- amorphous Ga-Zn oxide (Ga:Zn = 1:1), H atom (neighbours Zn at 1.65 Å (which has 3 O), Zn at 1.72 Å (3 O); nearest O at 2.84 and 2.85 Å) at interstitial H (charge -1; as H on metal; nearest metals Zn at 1.7 Å, Zn at 1.7 Å, Zn at 3.2 Å, Ga at 3.3 Å and Ga at 3.3 Å): LAK on r²SCAN geometries (remark: such values missed their lab check, which had only other elements; a learned potential made the glass; usually not the lowest form at this charge) quadrupole coupling C_Q of ²H 0.060 MHz, field-gradient asymmetry η 0.51
- amorphous In-Ga oxide (In:Ga = 1:5), H atom (neighbours Ga at 1.59 Å (which has 3 O), Ga at 1.96 Å (4 O); nearest O at 2.20 and 2.61 Å) at an O vacancy holding one H (charge +1; as H on metal; the missing O was bonded to 3 Ga; nearest metals Ga at 1.8 Å, Ga at 1.9 Å, Ga at 2.2 Å, Ga at 3.6 Å and Ga at 3.8 Å): LAK on r²SCAN geometries (remark: such values missed their lab check, which had only other elements; a learned potential made the glass) quadrupole coupling C_Q of ²H 0.077 MHz, field-gradient asymmetry η 0.34
- amorphous InGaZnO4 (cooled at 270 K/ps), H atom (of a hydroxyl; nearest O at 0.975 and 2.03 Å; its O has In at 2.10 Å (which has 5 O), Zn at 2.14 Å (4 O), Zn at 2.23 Å (4 O)) at interstitial H (charge +1; as a hydroxyl; nearest metals Zn at 2.3 Å, Zn at 2.6 Å, In at 2.7 Å, Ga at 2.7 Å and Zn at 2.7 Å): LAK on r²SCAN geometries (remark: such values missed their lab check, which had only other elements; a learned potential made the glass) quadrupole coupling C_Q of ²H 0.266 MHz, field-gradient asymmetry η 0.06
- non-crystalline In–Ga–Zn oxide with [In]:[Ga]:[Zn] = 1:3:6, H atom (neighbours Zn at 1.68 Å (which has 3 O), Ga at 1.90 Å (4 O), Zn at 2.22 Å (4 O); nearest O at 2.42 and 2.46 Å) at an O vacancy with one H 4.0 Å away (charge -1; as H on metal; the missing O was bonded to 2 Ga and 2 Zn; the metals nearest to the vacant site are Ga at 1.3 Å, Zn at 1.8 Å, Zn at 2.0 Å, Zn at 3.1 Å and Ga at 3.6 Å): LAK on r²SCAN geometries (remark: such values missed their lab check, which had only other elements; a learned potential made the glass; metals trap two of the electrons, and in HSE06 such forms are almost never as stable as charge +1; includes a lasting rearrangement of the glass) quadrupole coupling C_Q of ²H 0.043 MHz, field-gradient asymmetry η 0.30
- non-crystalline In–Ga–Zn oxide with [In]:[Ga]:[Zn] = 10:1:1, H atom (neighbours Zn at 1.85 Å (which has 5 O), Ga at 1.97 Å (4 O), In at 2.08 Å (5 O); nearest O at 2.44 and 2.48 Å) at interstitial H (charge -1; as H on metal; nearest metals Zn at 1.9 Å, Ga at 2.0 Å, In at 2.1 Å, In at 3.1 Å and In at 3.1 Å): r2SCAN meta-GGA (remark: such values missed their lab check, which had only other elements; a learned potential made the glass; usually not the lowest form at this charge; the sign means little, as η is near 1) quadrupole coupling C_Q of ²H -0.020 MHz, field-gradient asymmetry η 0.92
- amorphous form of Ga2O3, H atom (neighbours Ga at 1.68 Å (which has 2 O), Ga at 1.90 Å (4 O); nearest O at 2.32 and 2.45 Å) at an O vacancy with one H 2.4 Å away (charge -1; as H on metal; the missing O was bonded to 4 Ga; the metals nearest to the vacant site are Ga at 1.2 Å, Ga at 1.5 Å, Ga at 3.2 Å, Ga at 3.4 Å and Ga at 3.4 Å): r2SCAN meta-GGA (remark: such values missed their lab check, which had only other elements; a learned potential made the glass; metals trap two of the electrons) quadrupole coupling C_Q of ²H 0.062 MHz, field-gradient asymmetry η 0.26
- amorphous In-Zn oxide (In:Zn = 5:1), H atom (neighbours In at 1.75 Å (which has 4 O), In at 2.37 Å (4 O); nearest O at 2.58 and 2.71 Å) at an O vacancy with one H 2.1 Å away (charge -1; as H on metal; the missing O was bonded to 3 In; the metals nearest to the vacant site are In at 1.7 Å, In at 1.8 Å, In at 2.2 Å, In at 3.6 Å and In at 3.9 Å): LAK on r²SCAN geometries (remark: such values missed their lab check, which had only other elements; a learned potential made the glass; the structure isn't a minimum in HSE06; metals trap two of the electrons, and in HSE06 such forms are almost never as stable as charge +1) quadrupole coupling C_Q of ²H 0.052 MHz, field-gradient asymmetry η 0.29
- non-crystalline In–Ga–Zn oxide with [In]:[Ga]:[Zn] = 1:2:1, H atom (of a hydroxyl; nearest O at 1.003 and 1.59 Å; its O has Ga at 1.99 Å (which has 5 O), Zn at 2.25 Å (4 O), In at 2.28 Å (6 O)) at interstitial H (charge +1; as a hydroxyl; nearest metals Zn at 2.3 Å, In at 2.4 Å, Ga at 2.6 Å, In at 2.6 Å and Ga at 2.8 Å): LAK on r²SCAN geometries (remark: such values missed their lab check, which had only other elements; a learned potential made the glass) quadrupole coupling C_Q of ²H 0.177 MHz, field-gradient asymmetry η 0.04
- a-Ga-Zn-O (cation ratio Ga:Zn = 2:1), H atom (neighbours Ga at 1.61 Å (which has 4 O), Zn at 2.11 Å (4 O); nearest O at 2.38 and 2.47 Å) at interstitial H (charge -1; as H on metal; nearest metals Ga at 1.6 Å, Zn at 2.1 Å, Ga at 2.3 Å, Ga at 2.9 Å and Ga at 3.1 Å): r2SCAN meta-GGA (remark: such values missed their lab check, which had only other elements; a learned potential made the glass; usually not the lowest form at this charge; includes a lasting rearrangement of the glass) quadrupole coupling C_Q of ²H 0.064 MHz, field-gradient asymmetry η 0.25
- non-crystalline In–Ga–Zn oxide with [In]:[Ga]:[Zn] = 3:2:1, H atom (of a hydroxyl; nearest O at 0.969 and 2.05 Å; its O has Zn at 2.03 Å (which has 4 O), In at 2.23 Å (5 O), In at 2.24 Å (6 O)) at interstitial H (charge +1; as a hydroxyl; nearest metals Zn at 2.3 Å, In at 2.4 Å, In at 2.6 Å, In at 2.7 Å and In at 3.5 Å): HSE06 on r²SCAN geometries (remark: such values missed their lab check, which had only other elements; a learned potential made the glass) quadrupole coupling C_Q of ²H 0.287 MHz, field-gradient asymmetry η 0.02
- amorphous In-Ga-Zn oxide (In:Ga:Zn = 5:1:6), H atom (neighbours In at 1.96 Å (which has 5 O), In at 2.01 Å (5 O); nearest O at 2.71 and 2.88 Å) at an O vacancy holding one H (charge +1; as H on metal; the missing O was bonded to 3 In; nearest metals In at 2.1 Å, In at 2.3 Å, In at 2.5 Å, Zn at 3.4 Å and In at 3.5 Å): LAK on r²SCAN geometries (remark: such values missed their lab check, which had only other elements; a learned potential made the glass) quadrupole coupling C_Q of ²H 0.046 MHz, field-gradient asymmetry η 0.28
- non-crystalline In–Ga–Zn oxide with [In]:[Ga]:[Zn] = 2:1:3, H atom (of a hydroxyl; nearest O at 0.996 and 1.66 Å; its O has Zn at 1.94 Å (which has 4 O), Zn at 2.08 Å (4 O), Zn at 2.26 Å (5 O)) at interstitial H (charge -1; as a hydroxyl; nearest metals Zn at 2.3 Å, Zn at 2.3 Å, Zn at 2.5 Å, Zn at 2.6 Å and Zn at 2.8 Å): HSE06 on r²SCAN geometries (remark: such values missed their lab check, which had only other elements; a learned potential made the glass; metals trap two of the electrons, and in HSE06 such forms are almost never as stable as charge +1; includes a lasting rearrangement of the glass) quadrupole coupling C_Q of ²H 0.205 MHz, field-gradient asymmetry η 0.10